[r2SCAN+rVV10] Ra2N2I [C2/c, no. 15]: distance between nearest nitrogen atoms = 1.30 Å, first-neighbor distance r(Ra–N) = 2.64 Å, first-neighbor distance r(Ra–I) = 3.67 Å